Simulation summary

Calculations on the (110) surface plane of GeMoSi in I4mm (9.3 Å film) with PBEsol yield a density of states within about 0.2 eV of the Fermi level of 0.585 states/eV per atom.

Calculations on FePt2Ni intermetallic in P4/mmm with LDA yield a density of states within about 0.4 eV of the Fermi level of 1.285 states/eV per atom, a spin polarisation near the Fermi level of -22.88 % and a largest spin moment on one atom of 2.847 μB.

With PBE, we obtain for CNZr2 in P4/mmm a density of states within about 0.4 eV of the Fermi level of 0.259 states/eV per atom and an energy of mixing from ZrN and ZrC in the Fm-3m structure of -47.86 meV/atom.

Calculations on the (10-10) surface plane of scandium indium nitride (Sc2InN3) in P-3m1 (8.4 Å film) with HSE06 yield a theoretical band gap of 0.79 eV.

With EAM (force field), we obtain for the (111) surface plane of bcc iron in Im-3m (7.4 Å film) a surface energy of 2.00 J/m2. In the lab, Fe (bcc, Im-3m) shows a mean surface energy of 2.1 J/m².

Calculations on the (11-20) surface plane of BrKO3 in R3m (11.8 Å film) with PBEsol yield an ionization energy of 6.53 eV.

With PBE, we obtain for SiO2 (silica) in I41/amd an energy of formation of -2.57 eV/atom. Measurements on SiO2 (α quartz, P3121) find a formation enthalpy of -911 kJ/mol (298.15 K).

Calculations on the (001) surface plane of alpha-trititanium pentoxide (9.9 Å film) with r2SCAN yield a net moment of 0.08 μB/atom.